First-principles data

* intermetallic LiW₁₁Mo₄ (Pm), spin-unpolarized: r²SCAN crystallographic density D_x 16.01 g/cm^3, cohesive energy 6.86 eV/atom, DOS at the Fermi level 0.826 per eV per atom
* intermetallic CsAu₂In₅ (Immm): r²SCAN crystallographic density D_x 8.45 g/cm^3, decomposition energy ΔE_d (compound minus competing phases) 34 meV atom⁻¹, cohesive energy 2.71 eV/atom, DOS at the Fermi level 0.32 per eV per atom